Compound; Method; Relative energy E_rel (reference: C2 structure) [meV/atom]
high quartz (silicon(IV) oxide); SevenNet-0 (machine-learned potential); -27.71